Task: estimate the r2SCAN result for VCoGe [Pnma].
Answer: lattice constant a 6.020 Å, lattice constant b 3.634 Å, lattice constant c 6.899 Å, density 8.033 g/cm³, mean distance to the nearest neighbour 2.375 Å and mean distance from V to its 11 nearest neighbours 2.680 Å

Task: estimate the HSE06+D3 result for Pb substituting for Si in orthorhombic SiS2 [Ibam] (10% Pb).
Answer: lattice constant a 5.556 Å, lattice constant b 10.20 Å, lattice constant c 5.669 Å, mean distance from the doped site to its 4 nearest neighbours 2.478 Å and change in volume per atom 2.321 %

Q: What does PBEsol give for the point defect Ge_Al (next to 6 Al, 1 Co, 1 Cu and 3 Rh) in RhCoCu2Al6 [P3m1] (1 in 18)?
A: The lattice constant a is 4.066 Å, the lattice constant c is 10.03 Å, the mean distance from the doped site to its 11 nearest neighbours is 2.739 Å and the change in volume per atom is -0.177 %.

Q: What does r2SCAN give for the point defect W_Sn in Cu3Sn [P6_3/mmc] (16.7% W)?
A: The lattice constant a is 5.438 Å, the lattice constant c is 4.318 Å, the mean distance from the doped site to its 12 nearest neighbours is 2.645 Å and the change in volume per atom is -1.592 %.

Task: estimate the r2SCAN result for the point defect As_Ge in Ni2GeO4 [Fd-3m] (1 in 4).
Answer: lattice constant a 8.255 Å, mean distance from the doped site to its 4 nearest neighbours 1.840 Å and change in volume per atom 1.215 %

Q: What does r2SCAN give for the point defect Al_Ge in ordered Ge0.2Si0.8 [I4_1/amd] (1 in 10)?
A: The lattice constant a is 3.880 Å, the lattice constant c is 27.42 Å, the mean distance from the doped site to its 4 nearest neighbours is 2.421 Å and the change in volume per atom is 0.339 %.

Task: estimate the PBEsol result for Co7Ga3 [C2/m].
Answer: lattice constant a 11.63 Å, lattice constant b 4.030 Å, lattice constant c 4.881 Å, density 9.294 g/cm³, mean distance to the nearest neighbour 2.387 Å and β of the conventional cell 103.9 °

Task: estimate the r2SCAN result for the point defect N_O in Cu6MoO8 [Pm-3] (1 in 16).
Answer: lattice constant a 5.430 Å, mean distance from the doped site to its 4 nearest neighbours 1.931 Å and change in volume per atom -0.140 %

Task: estimate the r2SCAN result for the point defect Mn_Rh in KRhSe2 [R3m] (25% Mn).
Answer: lattice constant a 3.840 Å, lattice constant c 21.96 Å, mean distance from the doped site to its 6 nearest neighbours 2.626 Å and change in volume per atom 1.584 %

Task: estimate the HSE06 result for the point defect Sb_Si in SrSiO3 [Pna2_1] (1 in 8).
Answer: lattice constant a 6.564 Å, lattice constant b 11.35 Å, lattice constant c 4.689 Å, mean distance from the doped site to its 4 nearest neighbours 1.957 Å and change in volume per atom 1.757 %

Q: What does r2SCAN give for CdHg2Zn5S8 [P3m1]?
A: The lattice constant a is 3.920 Å and the lattice constant c is 26.17 Å.

Q: What does HSE06 give for Ca4NiO6 [R-3c]?
A: The lattice constant a is 9.098 Å and the lattice constant c is 11.07 Å.